Computed values

Q: What does r²SCAN+rVV10 give for YLaAsS [No. 160]?
A: The La 5d electron count per atom (filled states) is 2.1, the La 4f electron count per atom (filled states) is 0.2, the EF-referenced center of mass of the occupied La 4f partial DOS is -2.46 eV, the Y 4d electron count per atom (filled states) is 2.0, the As 4s electron count per atom (filled states) is 1.5 and the EF-referenced center of mass of the occupied As 4s partial DOS is -10.91 eV.

Q: What does r²SCAN give for Ag2Zn3Al4 [P3m1]?
A: The Ag 4d electron count per atom (filled states) is 9.8, the EF-referenced center of mass of the occupied Ag 4d partial DOS is -5.44 eV, the Zn 3d electron count per atom (filled states) is 10, the EF-referenced center of mass of the occupied Zn 3d partial DOS is -7.89 eV, the Al 3p electron count per atom (filled states) is 2.4 and the EF-referenced center of mass of the occupied Al 3p partial DOS is -4.39 eV.

Q: What does r²SCAN give for Pt2CaSi [No. 62]?
A: The Pt 5d electron count per atom (filled states) is 9.2, the EF-referenced center of mass of the occupied Pt 5d partial DOS is -3.46 eV, the Si 3p electron count per atom (filled states) is 3.1 and the EF-referenced center of mass of the occupied Si 3p partial DOS is -4.07 eV.

Q: What does r²SCAN give for ditellurium pentoxide [No. 4]?
A: The Te 5s electron count per atom (filled states) is 1.1, the occupied Te 5s band centre relative to the VBM is -8.78 eV, the Te 5p electron count per atom (filled states) is 1.5, the occupied Te 5p band centre relative to the VBM is -5.05 eV, the O 2p electron count per atom (filled states) is 5.0 and the occupied O 2p band centre relative to the VBM is -2.69 eV.

Task: estimate the r²SCAN+U result for FeLaPoO6 [No. 163].
Answer: Po 6p electron count per atom (filled states) 1.3, occupied Po 6p band centre relative to the VBM -4.74 eV, O 2p electron count per atom (filled states) 4.9 and occupied O 2p band centre relative to the VBM -2.28 eV

Task: estimate the r²SCAN result for Bi2NiSc4 [No. 140].
Answer: Sc 3d electron count per atom (filled states) 1.8, EF-referenced center of mass of the occupied Sc 3d partial DOS -1.60 eV, Ni 3d electron count per atom (filled states) 8.7, EF-referenced center of mass of the occupied Ni 3d partial DOS -2.37 eV, Bi 6s electron count per atom (filled states) 1.7 and EF-referenced center of mass of the occupied Bi 6s partial DOS -10.88 eV

Task: estimate the r²SCAN result for potassium hypophosphite [No. 15].
Answer: O 2p electron count per atom (filled states) 5.1 and occupied O 2p band centre relative to the VBM -1.84 eV

Task: estimate the r²SCAN result for Sc3As2 [No. 62].
Answer: Sc 3d electron count per atom (filled states) 1.9, EF-referenced center of mass of the occupied Sc 3d partial DOS -2.00 eV, As 4s electron count per atom (filled states) 1.6, EF-referenced center of mass of the occupied As 4s partial DOS -11.38 eV, As 4p electron count per atom (filled states) 4.1 and EF-referenced center of mass of the occupied As 4p partial DOS -3.36 eV

Task: estimate the r²SCAN result for Ca2YAgS4 [P2/m].
Answer: Ag 4d electron count per atom (filled states) 9.9, occupied Ag 4d band centre relative to the VBM -2.62 eV, Y 4d electron count per atom (filled states) 1.7, S 3p electron count per atom (filled states) 5.1 and occupied S 3p band centre relative to the VBM -2.54 eV

Task: estimate the r²SCAN result for KPtTeO6 [P312].
Answer: K 3p electron count per atom (filled states) 6.0, EF-referenced center of mass of the occupied K 3p partial DOS -11.22 eV, Pt 5d electron count per atom (filled states) 7.3, EF-referenced center of mass of the occupied Pt 5d partial DOS -4.38 eV, Te 5s electron count per atom (filled states) 0.8 and EF-referenced center of mass of the occupied Te 5s partial DOS -9.78 eV

Task: estimate the r²SCAN result for ZrInCuSeS2 [No. 63].
Answer: Se 4p electron count per atom (filled states) 4.7, occupied Se 4p band centre relative to the VBM -3.42 eV, S 3p electron count per atom (filled states) 4.7 and occupied S 3p band centre relative to the VBM -3.48 eV

Q: What does r²SCAN+U give for VAlKF6 [No. 74]?
A: The K 3p electron count per atom (filled states) is 6.0, the occupied K 3p band centre relative to the VBM is -14.84 eV, the Al 3p electron count per atom (filled states) is 0.5, the occupied Al 3p band centre relative to the VBM is -8.32 eV, the V 3d electron count per atom (filled states) is 3.4 and the occupied V 3d band centre relative to the VBM is -0.74 eV.

Task: estimate the r²SCAN result for Ni9PdAl2 [P4/mmm].
Answer: Ni 3d electron count per atom (filled states) 8.8, EF-referenced center of mass of the occupied Ni 3d partial DOS -2.09 eV, Pd 4d electron count per atom (filled states) 9.3, EF-referenced center of mass of the occupied Pd 4d partial DOS -3.67 eV, Al 3p electron count per atom (filled states) 2.5 and EF-referenced center of mass of the occupied Al 3p partial DOS -4.38 eV

Q: What does r²SCAN give for InAg3Sr4 [No. 25]?
A: The Ag 4d electron count per atom (filled states) is 9.9, the EF-referenced center of mass of the occupied Ag 4d partial DOS is -4.99 eV, the In 5s electron count per atom (filled states) is 1.7, the EF-referenced center of mass of the occupied In 5s partial DOS is -5.30 eV, the In 5p electron count per atom (filled states) is 3.1 and the EF-referenced center of mass of the occupied In 5p partial DOS is -1.30 eV.

Task: estimate the r²SCAN result for PtMoTiZr [No. 216].
Answer: Zr 4d electron count per atom (filled states) 3.0, EF-referenced center of mass of the occupied Zr 4d partial DOS -2.81 eV, Ti 3d electron count per atom (filled states) 2.7, EF-referenced center of mass of the occupied Ti 3d partial DOS -2.07 eV, Mo 4d electron count per atom (filled states) 5.6 and EF-referenced center of mass of the occupied Mo 4d partial DOS -1.76 eV

Q: What does r²SCAN give for V6BaCs4O18 [No. 161]?
A: The O 2p electron count per atom (filled states) is 4.8 and the occupied O 2p band centre relative to the VBM is -1.67 eV.

Task: estimate the r²SCAN result for PbFCl-type strontium fluorobromide.
Answer: Br 4p electron count per atom (filled states) 5.7, occupied Br 4p band centre relative to the VBM -0.85 eV, F 2p electron count per atom (filled states) 5.8 and occupied F 2p band centre relative to the VBM -3.20 eV

Task: estimate the r²SCAN result for La2InSi2 [P4/mbm].
Answer: La 5d electron count per atom (filled states) 2.2, EF-referenced center of mass of the occupied La 5d partial DOS -2.24 eV, La 4f electron count per atom (filled states) 0.2, EF-referenced center of mass of the occupied La 4f partial DOS -1.59 eV, In 5s electron count per atom (filled states) 1.2 and EF-referenced center of mass of the occupied In 5s partial DOS -5.44 eV

Task: estimate the r²SCAN+rVV10 result for La4S2Br3 [No. 164].
Answer: La 5d electron count per atom (filled states) 2.1, EF-referenced center of mass of the occupied La 5d partial DOS -3.26 eV, La 4f electron count per atom (filled states) 0.2, EF-referenced center of mass of the occupied La 4f partial DOS -2.45 eV, S 3p electron count per atom (filled states) 4.3 and EF-referenced center of mass of the occupied S 3p partial DOS -4.97 eV

Task: estimate the r²SCAN result for Pd2BaP2 [No. 123].
Answer: Ba 5p electron count per atom (filled states) 6.0, EF-referenced center of mass of the occupied Ba 5p partial DOS -13.60 eV, Pd 4d electron count per atom (filled states) 9.3, EF-referenced center of mass of the occupied Pd 4d partial DOS -3.06 eV, P 3p electron count per atom (filled states) 3.9 and EF-referenced center of mass of the occupied P 3p partial DOS -3.65 eV

Task: estimate the r²SCAN result for CdMgPbO4 [No. 74].
Answer: Pb 6s electron count per atom (filled states) 0.9, occupied Pb 6s band centre relative to the VBM -6.58 eV, Pb 6p electron count per atom (filled states) 0.9, occupied Pb 6p band centre relative to the VBM -2.97 eV, Cd 4d electron count per atom (filled states) 9.9 and occupied Cd 4d band centre relative to the VBM -6.04 eV

Task: estimate the r²SCAN result for AlAu2Ti3 [No. 123].
Answer: Ti 3d electron count per atom (filled states) 2.9, EF-referenced center of mass of the occupied Ti 3d partial DOS -1.67 eV, Au 5d electron count per atom (filled states) 9.6, EF-referenced center of mass of the occupied Au 5d partial DOS -5.28 eV, Al 3p electron count per atom (filled states) 2.5 and EF-referenced center of mass of the occupied Al 3p partial DOS -3.01 eV

Task: estimate the r²SCAN+U result for Ce2RbBr8 [No. 2].
Answer: Rb 4p electron count per atom (filled states) 6.0, EF-referenced center of mass of the occupied Rb 4p partial DOS -9.97 eV, Ce 5d electron count per atom (filled states) 1.9, Ce 4f electron count per atom (filled states) 1.0, EF-referenced center of mass of the occupied Ce 4f partial DOS -0.67 eV and Br 4p electron count per atom (filled states) 5.3

Q: What does r²SCAN+rVV10 give for K3Ag2PdCl9 [P-3m1]?
A: The K 3p electron count per atom (filled states) is 6.0, the EF-referenced center of mass of the occupied K 3p partial DOS is -12.86 eV, the Ag 4d electron count per atom (filled states) is 9.6, the EF-referenced center of mass of the occupied Ag 4d partial DOS is -3.32 eV, the Pd 4d electron count per atom (filled states) is 8.5 and the EF-referenced center of mass of the occupied Pd 4d partial DOS is -3.41 eV.

Task: estimate the r²SCAN result for La2Pt2Ga [Cmmm].
Answer: Ga 4s electron count per atom (filled states) 1.3, EF-referenced center of mass of the occupied Ga 4s partial DOS -6.21 eV, Ga 4p electron count per atom (filled states) 2.0 and EF-referenced center of mass of the occupied Ga 4p partial DOS -1.92 eV

Q: What does r²SCAN give for Ni2TiHfGe4 [No. 99]?
A: The Hf 5d electron count per atom (filled states) is 3.2, the EF-referenced center of mass of the occupied Hf 5d partial DOS is -2.85 eV, the Ti 3d electron count per atom (filled states) is 3.0, the EF-referenced center of mass of the occupied Ti 3d partial DOS is -1.94 eV, the Ni 3d electron count per atom (filled states) is 8.8 and the EF-referenced center of mass of the occupied Ni 3d partial DOS is -2.44 eV.

Q: What does r²SCAN+rVV10 give for LaAgBi2 [P4/nmm]?
A: The La 5d electron count per atom (filled states) is 2.2, the La 4f electron count per atom (filled states) is 0.2, the EF-referenced center of mass of the occupied La 4f partial DOS is -1.19 eV, the Ag 4d electron count per atom (filled states) is 9.8, the EF-referenced center of mass of the occupied Ag 4d partial DOS is -4.70 eV and the Bi 6s electron count per atom (filled states) is 1.7.

Task: estimate the r²SCAN+rVV10 result for C9H12F9OP [No. 161].
Answer: O 2p electron count per atom (filled states) 5.0, occupied O 2p band centre relative to the VBM -1.26 eV, F 2p electron count per atom (filled states) 5.3 and occupied F 2p band centre relative to the VBM -5.31 eV

Q: What does r²SCAN+rVV10 give for BiSb3 [Pmm2]?
A: The Bi 6s electron count per atom (filled states) is 1.9, the EF-referenced center of mass of the occupied Bi 6s partial DOS is -11.23 eV, the Bi 6p electron count per atom (filled states) is 3.0, the EF-referenced center of mass of the occupied Bi 6p partial DOS is -3.40 eV, the Sb 5s electron count per atom (filled states) is 1.8 and the EF-referenced center of mass of the occupied Sb 5s partial DOS is -9.31 eV.

Q: What does r²SCAN give for Pd5Ba2Si4 [No. 69]?
A: The Ba 5p electron count per atom (filled states) is 6.0, the EF-referenced center of mass of the occupied Ba 5p partial DOS is -13.75 eV, the Pd 4d electron count per atom (filled states) is 9.3, the EF-referenced center of mass of the occupied Pd 4d partial DOS is -3.77 eV, the Si 3p electron count per atom (filled states) is 3.0 and the EF-referenced center of mass of the occupied Si 3p partial DOS is -3.31 eV.

Q: What does r²SCAN+U+rVV10 give for MnGdCl6 [No. 5]?
A: The Gd 5d electron count per atom (filled states) is 1.6, the Gd 4f electron count per atom (filled states) is 7.1, the occupied Gd 4f band centre relative to the VBM is -3.86 eV, the Mn 3d electron count per atom (filled states) is 5.1, the occupied Mn 3d band centre relative to the VBM is -3.97 eV and the Cl 3p electron count per atom (filled states) is 5.4.

Task: estimate the r²SCAN result for V4AlC2Sb [P-6m2].
Answer: Sb 5s electron count per atom (filled states) 1.6, EF-referenced center of mass of the occupied Sb 5s partial DOS -10.42 eV and Sb 5p electron count per atom (filled states) 3.4